Simulation summary

| crystal | case | method | remark | ΔE_diss(0 K) [eV] |
|---|---|---|---|---|
| gas-phase homolysis Mo(C3H5) → Mo + C3H5• (allyl) | - | B2GP-PLYP-D3(BJ)//ωB97X-D3(BJ) | not checked against measurements | 2.01 |
| gas-phase dissociation AlMe(NH2)2 → Al(NH2)2 + CH3 | - | CCSD(T)//ωB97X-D3(BJ) | not checked against measurements | 3.63 |
| gas-phase InF(OH) fragmenting into In(OH) and atomic fluorine | - | ωB97M-V//ωB97X-D3(BJ) | not checked against measurements | 2.84 |
| the gas-phase dissociation MoCl4(NCMe) → MoCl4 + MeCN | NCMe: acetonitrile | B2GP-PLYP-D3(BJ)//ωB97X-D3(BJ) | not checked against measurements | 0.87 |
| TiCl(NH2)3 → TiCl(NH2)2 + NH2 (gas phase) | - | B2GP-PLYP-D3(BJ)//ωB97X-D3(BJ) | not checked against measurements | 3.66 |
| RhH(PF3) → RhH + PF3 (gas phase) | - | PBE0-D3(BJ)//ωB97X-D3(BJ) | not checked against measurements | 2.03 |
| gas-phase dissociation GeHMeCl → GeHCl + CH3 | - | CCSD(T)//ωB97X-D3(BJ) | not checked against measurements | 1.75 |
| CH2FCHF2 → CHF2 + CH2F (gas phase) | parent molecule: 1,1,2-trifluoroethane | r2SCAN-D4//ωB97X-D3(BJ) | not checked against measurements | 3.63 |
| gas-phase TiO(OH)2 fragmenting into Ti(OH)2 and atomic oxygen | - | B2GP-PLYP-D3(BJ)//ωB97X-D3(BJ) | not checked against measurements | 7.00 |
| reaction RuH(g) → Ru(g) + H(g) | - | ωB97M-V//ωB97X-D3(BJ) | not checked against measurements; an atom's spin-orbit lowering may be too small | 2.74 |
| the gas-phase dissociation C2F3Cl → CF2CCl + F | parent molecule: chlorotrifluoroethylene | CCSD(T)//ωB97X-D3(BJ) | not checked against measurements | 5.03 |
| gas-phase SiH3OO fragmenting into SiH3O and atomic oxygen | parent molecule: silylperoxyl radical | r2SCAN-D4//ωB97X-D3(BJ) | not checked against measurements | 2.71 |
| gas-phase dissociation ZnEt(NCO) → ZnEt + NCO | - | CCSD(T)//ωB97X-D3(BJ) | not checked against measurements | 4.71 |
| gas-phase dissociation AlH3(NEtMe2) → AlH3 + NEtMe2 | - | PBE0-D3(BJ)//ωB97X-D3(BJ) | not checked against measurements | 1.35 |
| the gas-phase dissociation W(CF3)Cl5 → W(CF3)Cl4 + Cl | - | ωB97M-V//ωB97X-D3(BJ) | not checked against measurements | 2.02 |
| gas-phase SnH3 fragmenting into SnH2 and atomic hydrogen | - | CCSD(T)//ωB97X-D3(BJ) | not checked against measurements | 2.01 |
| the gas-phase dissociation AlH3(OMe2) → AlH3 + Me2O | - | r2SCAN-D4//ωB97X-D3(BJ) | not checked against measurements | 1.00 |
| the gas-phase dissociation HfCp2(OH)2 → HfCp2(OH) + OH | - | PBE0-D3(BJ)//ωB97X-D3(BJ) | not checked against measurements | 4.66 |
| the gas-phase dissociation AlMe2(NHtBu) → AlMe(NHtBu) + CH3 | - | r2SCAN-D4//ωB97X-D3(BJ) | not checked against measurements | 3.25 |
| the gas-phase dissociation AlClI → AlCl + I | - | B2GP-PLYP-D3(BJ)//ωB97X-D3(BJ) | not checked against measurements | 1.62 |
| gas-phase dissociation GaMeCl → GaCl + CH3 | - | ωB97M-V//ωB97X-D3(BJ) | not checked against measurements | 0.81 |
| gas-phase dissociation SiBr(OMe)3 → SiBr(OMe)2 + OCH3 | - | ωB97M-V//ωB97X-D3(BJ) | not checked against measurements | 5.20 |
| gas-phase dissociation AlMe(PH3) → AlMe + PH3 | - | B2GP-PLYP-D3(BJ)//ωB97X-D3(BJ) | not checked against measurements | 0.13 |
| gas-phase dissociation SeMe2 → SeMe + CH3 | - | ωB97M-V//ωB97X-D3(BJ) | not checked against measurements | 2.60 |